Calculated properties

Task: estimate the r2SCAN+rVV10 result for C15H12O2S (space group P-1).
Answer: elastic constant (C45) -1.0 GPa, elastic constant (C46) -0.5 GPa and elastic constant (C56) 0.9 GPa